Q: What does DFT-r2SCAN give for CaLaTeSe (P4mm, #99) (4/4 superlattice)?
A: The energy of formation is -2.01 eV per atom.

Task: estimate the PET-OMat-S (machine-learned potential) result for Sr₂Mg₂BiSb (P4/nmm, #129) (2/2 superlattice).
Answer: energy of formation -0.65 eV per atom

Task: estimate the DFT-PBEsol result for TaMn₂B (Cmcm, #63).
Answer: energy of formation -0.52 eV per atom

Task: estimate the DFT-HSE06 result for Ca4AgAuO6 (C2/m) (1 + 1 superlattice) (remark: doubtful: it includes the strain energy of another functional's geometry).
Answer: energy of formation -1.97 eV per atom

Q: What does DFT-PBEsol give for Fe₃CuBi₄Te₄ (Pm, #6) (remark: not the ground state)?
A: The energy of formation is 0.30 eV per atom.

Q: What does DFT-PBEsol give for ordered NbSe₀.₅S₀.₅ (Pmm2, #25) (4/4 superlattice)?
A: The energy of formation is -0.86 eV per atom.

Q: What does DFT-PBEsol give for Sc4CuAuZnAl (R3m) (1 + 1 superlattice)?
A: The energy of formation is -0.47 eV per atom.

Q: What does DFT-r2SCAN give for NbIrCo₂ (Ama2, #40)?
A: The energy of formation is -0.27 eV per atom.